Within r2SCAN+rVV10, ZnS with 33.3% cation-site Ca doping in the layered-hexagonal (h-BN-type) phase, layers held planar (zero external stress, random alloy modelled by one Zn32Ca16S48 SQS) is found to have a mean Bader charge on Zn atoms of 0.99 e, a mean Bader charge on Ca atoms of 1.50 e and a mean Bader charge on S atoms of -1.16 e.

layered hexagonal (held flat) ZnO with Ca on 25% of the cation sites (clamped to the wurtzite phase's (0001) plane at 0% biaxial strain, one quasi-random Zn36Ca12O48 cell) was studied in r2SCAN+rVV10, where its mean Bader charge on Zn atoms equals 1.28 e, its mean Bader charge on Ca atoms equals 1.52 e and its mean Bader charge on O atoms equals -1.34 e.

B4 Zn0.67Mg0.33O with 8.33% S occupancy of the anion site (zero external stress, random alloy modelled by one Zn32Mg16O44S4 SQS) was studied in r2SCAN+rVV10, where its mean Bader charge on Zn atoms equals 1.24 e, its mean Bader charge on Mg atoms equals 1.74 e, its mean Bader charge on S atoms equals -1.02 e and its mean Bader charge on O atoms equals -1.44 e.

Within r2SCAN+rVV10, ZnO with 8.33% cation-site Cd doping in the layered-hexagonal (h-BN-type) phase, layers held planar (wz (0001) in-plane lattice, ε_∥ = +1%, 1 SQS, Zn44Cd4O48) is found to have a mean Bader charge on Zn atoms of 1.30 e, a mean Bader charge on Cd atoms of 1.23 e and a mean Bader charge on O atoms of -1.30 e.

ZnS with 41.7% cation-site Mg doping in the layered-hexagonal (h-BN-type) phase, layers held planar (zero external stress, random alloy modelled by one Zn28Mg20S48 SQS) was studied in r2SCAN+rVV10, where its mean Bader charge on Zn atoms equals 1.01 e, its mean Bader charge on Mg atoms equals 1.69 e and its mean Bader charge on S atoms equals -1.29 e.

wurtzite GaN with Zn on 16.7% of the cation sites and Sn on 16.7% of the cation sites (stress-free, one quasi-random Ga32Zn8Sn8N48 cell) was studied in r2SCAN+rVV10, where its mean Bader charge on Zn atoms equals 1.11 e.

(Zn, W) co-doped monoclinic Hf0.5Zr0.5O2 (P21/c) with 3.12% Zn and 3.12% W on the cation sites (zero external stress, random alloy modelled by one Hf15Zr15ZnWO64 SQS) was studied in r2SCAN+rVV10, where its mean Bader charge on Zn atoms equals 1.42 e, its mean Bader charge on Hf atoms equals 2.72 e, its mean Bader charge on Zr atoms equals 2.68 e, its mean Bader charge on W atoms equals 3.13 e and its mean Bader charge on O atoms equals -1.34 e.